formula & space group & system & functional & remark & ΔE_f [eV] \\
\hline
Zn7S4Te3 & R3m, #160 & neutral Cu interstitial, pure-element reservoirs, 42-atom supercell & DFT-PBEsol & - & 2.1 \\
Ge3Si & P2_1/m, #11 & neutral Si antisite on the Ge site (site 1 of 3), Ge-rich growth conditions, 32-atom supercell, +2% in-plane biaxial strain, (001)-oriented (hexagonal parent {10-10}) & DFT-PBEsol & - & -0.1 \\
SrPbTeO6 & P312 & neutral Pb interstitial, 27-atom cell, from the pure elements & DFT (r2SCAN) & - & 0.4 \\
MgZn7S7Te & P1, #1 & neutral S monovacancy (site 6 of 7), pure-element reservoirs, 32-atom supercell & DFT (r2SCAN) & - & 4.1 \\
Cs2AuBi & Cmcm & neutral Bi vacancy, 32-atom cell, from the pure elements & rMS-RPBEl & doubtful: it includes the strain energy of another functional's geometry & 2.0 \\
NbWMn4 & F-43m, #216 & neutral Nb antisite on the W site, pure-element reservoirs, 24-atom supercell & DFT (r2SCAN) & - & -0.6 \\
V7Ge & I4/mmm, #139 & neutral Ge monovacancy, Ge-rich limit, 32-atom supercell & OFR2 & doubtful: it includes the strain energy of another functional's geometry & 4.0 \\
TiV2Sb & P4_2/mmc, #131 & neutral vanadium antisite on the Ti site, pure-element reservoirs, 32-atom supercell & DFT (r2SCAN) & - & 0.1 \\
Sr2OTe & P4/nmm, #129 & neutral O interstitial, pure-element reservoirs, 32-atom supercell & DFT-PBEsol & - & -1.1 \\
Fe7GaN2 & Fm-3m, #225 & neutral Fe monovacancy (12-fold site), pure-element reservoirs, 40-atom supercell & r2SCAN+rVV10 & - & 1.2 \\
BaCaMgZn & F-43m & neutral Mg-on-Ca antisite, 32-atom cell, from the pure elements & hybrid DFT (HSE06) & doubtful: it includes the strain energy of another functional's geometry & 0.3 \\
GaAlS3 & - & neutral S monovacancy (next to 3 Al and 1 Ga) in a sheet, pure-element reservoirs, 20-atom supercell & hybrid DFT (HSE06) & - & 2.7 \\
MgZnO2 & P-42_1m, #113 & neutral Zn monovacancy (site 1 of 2), pure-element reservoirs, 32-atom supercell & DFT (LDA) & doubtful: it includes the strain energy of another functional's geometry & 6.3 \\
Hf5Ga2N3 & R-3m, #166 & neutral Hf monovacancy (site 1 of 3), pure-element reservoirs, 40-atom supercell & DFT (r2SCAN) & - & 2.6 \\
In7AlP4As4 & Cmm2, #35 & neutral P antisite on the As site (next to 4 In), pure-element reservoirs, 32-atom supercell & r2SCAN+D3(BJ)-ATM & - & 0.0 \\
SrAl & Cmcm & neutral O interstitial, 32-atom cell, Al-rich & r2SCAN+D3(BJ)-ATM & - & -5.3 \\
ZrSn3SSe7 & P1, #1 & neutral Se antisite on the Sn site (site 1 of 3), pure-element reservoirs, 24-atom supercell & N12 & doubtful: it includes the strain energy of another functional's geometry & 1.7 \\
MgSn4ZnO6 & - & neutral Sn vacancy (site 1 of 4) in a sheet, 36-atom cell, from the pure elements & r2SCAN+D3(BJ) & - & 2.9 \\
CdSnBi2 & I-42d, #122 & neutral Sn monovacancy, pure-element reservoirs, 32-atom supercell & DFT-PBEsol & - & 1.2 \\
InAl3P2As2 & Amm2, #38 & neutral As monovacancy (next to 2 Al and 2 In), pure-element reservoirs, 32-atom supercell & rVV10 & doubtful: it includes the strain energy of another functional's geometry & 2.0 \\
TaMoS2Se2 & P3m1, #156 & neutral Mo antisite on the Se site (site 1 of 4), pure-element reservoirs, 36-atom supercell & hybrid DFT (HSE06) & doubtful: it includes the strain energy of another functional's geometry & 4.9 \\
Ga5Al2As4Sb3 & P1 & neutral As vacancy (site 2 of 4), 42-atom cell, from the pure elements & MACE-MPA-0 (machine-learned potential) & - & 2.6 \\
Sb4SSeTe4 & R3m & neutral S-on-Se antisite, 40-atom cell, from the pure elements & r2SCAN+D4 & doubtful: it includes the strain energy of another functional's geometry & 0.0 \\
Ti5Pt4NiGe5 & Cm, #8 & neutral O interstitial, pure-element reservoirs, 45-atom supercell & r2SCAN+rVV10 & - & -0.6 \\
Na2LaYSe4 & P2/m, #10 & neutral La antisite on the Y site, pure-element reservoirs, 32-atom supercell & MACE-MPA-0 (machine-learned potential) & - & -0.2 \\
Ti3Cu4In & P4/mmm, #123 & neutral Ti monovacancy (site 1 of 3), pure-element reservoirs, 32-atom supercell & DFT-PBEsol & - & 2.1 \\
BaLa8Ir4 & P-1, #2 & neutral La interstitial, pure-element reservoirs, 26-atom supercell & DFT (r2SCAN) & - & 0.9 \\
Ca2Zn3Ga4Al & P-4m2, #115 & neutral Zn antisite on the Ga site (site 2 of 3), pure-element reservoirs, 40-atom supercell & PET-MAD-S 1.6 (machine-learned potential) & - & 0.2 \\
Mo2Se3Te & R3m, #160 & neutral Mo antisite on the Te site, pure-element reservoirs, 24-atom supercell & rev-vdW-DF2 & - & 4.0 \\
YbPd2Si2 & I4/mmm, #139 & neutral Yb monovacancy, pure-element reservoirs, 25-atom supercell & revTPSS & doubtful: it includes the strain energy of another functional's geometry & 4.3 \\
MgScNi & P4/mmm, #123 & neutral O interstitial, pure-element reservoirs, 24-atom supercell & r2SCAN-L & doubtful: it includes the strain energy of another functional's geometry & -4.4 \\
K6CdTe4 & P6_3mc, #186 & neutral K monovacancy (9-fold site), pure-element reservoirs, 44-atom supercell & SOGGA & doubtful: it includes the strain energy of another functional's geometry & 2.5 \\